Simulation summary

[HSE] diindium selenide (In₂Se) [Cmcm], (001) face, 6.0 Å thick: computed band gap = 0.00 eV
[r2SCAN+SOC] Nb₂W [I4/mmm]: computed band gap = 0.00 eV
[HSE12s] NiCuAl [Cmcm], (001) face, 5.7 Å thick: computed band gap = 0.00 eV
[HSE] CdHg6SeTe4S2 [Cm]: computed band gap = 0.00 eV
[HSE] Cs₂PaF₇ [C2/c], (001) face, 3.5 Å thick: computed band gap = 6.75 eV
[HSE] Sr₄PbS₅ [I4/m], (110) face, 20.0 Å thick: computed band gap = 3.10 eV
[r²SCAN] La₂Pd₅Pt₇Sb₂ [Fmm2]: computed band gap = 0.00 eV
[GGA-PBEsol] Mn₃Co₂, (001)-oriented film, approximately 9 Å in thickness, {11-21}-oriented with respect to the parent hexagonal axes (remark: doubtful): computed band gap = 0.00 eV